beta-silicon nitride, Ge–Hf complex (Ge_Si–Hf_Si), -1 charge state, S = 1/2, symmetry close to C1 by HSE06 hybrid DFT (remark: this charge is never the stable one) => summed spin population Σρ(Ge) 0.00 electrons, summed spin population Σρ(Hf) 0.38 electrons, summed spin population Σρ(N) 0.30 electrons, summed spin population Σρ(Si) 0.32 electrons
rutile germanium dioxide, Sb–vacancy complex (Sb_Ge–V_Ge), -2 charge state, S = 1/2, symmetry close to C1 by DD-PBE0 on HSE06 geometries => summed spin population Σρ(Ge) -0.02 electrons, summed spin population Σρ(O) 1.02 electrons, summed spin population Σρ(Sb) 0.00 electrons